DFT results

crystal, space group, system, theory, remark, result
monoclinic AsGd3O3, C2/m, temperature: 300, r2SCAN, without scattering by spins, "maximum directional lattice thermal conductivity at 300 K from the Boltzmann transport equation with r2SCAN 4.07 W m-1 K-1; direction-averaged phonon thermal conductivity of the isotopically pure crystal at 300 K from the Boltzmann transport equation with r2SCAN 2.75 W m-1 K-1; lattice thermal conductivity along the a axis at 300 K from the Boltzmann transport equation with r2SCAN 2.26 W m-1 K-1; κ_L along b at 300 K (r2SCAN, phonon BTE) 4.07 W m-1 K-1; r2SCAN BTE lattice thermal conductivity along c at 300 K 1.96 W m-1 K-1"
monoclinic Cs2GeTe3, C2/m, -, r2SCAN+rVV10, -, theoretical density 4.51 g/cm3; E_compound − E_competing phases 14 meV/atom; energy of cohesion 2.98 eV/atom
orthorhombic B4WY, Pbam, -, r2SCAN+rVV10, -, net magnetic moment μ 0.00 Bohr magnetons per atom
monoclinic CeCu2O4Sr, P2/m, -, r2SCAN+U, -, net magnetic moment μ 0.00 Bohr magnetons per atom